First-principles data

| crystal | symmetry | system | method | result |
|---|---|---|---|---|
| NiAl2 | - | (100) film, about 8 Å thick ({100} on the underlying tetragonal axes) | optB88-vdW | theoretical energy band gap 0.00 eV |
| Ge11C | C2, no. 5 | (1 0 0) surface, film thickness 12.2 Å | r2SCAN | surface energy 0.77 J m⁻² |